Within r2SCAN+rVV10, the reaction NH3 → NH2* + H* (dissociative adsorption) on clean Mo(110) (1.12 nm² cell) is found to have a Bader charge of the reacting Mo atom at the transition state of 0.21 e, a Bader charge of the reacting N atom at the transition state of -1.20 e and a Bader charge of the reacting H atom at the transition state of 0.05 e. The reaction O-H* + MoCl5 → O-MoCl4* + HCl on amorphous SiO<sub>2</sub> with 4.1 OH/nm² (1.45 nm² cell) was studied in r2SCAN+rVV10 (remark: one patch of a glass that a learned potential made; the slab has a lower form), where its Bader charge of the reacting Mo atom at the transition state equals 2.19 e and its Bader charge of the reacting Cl atom at the transition state equals -0.37 e.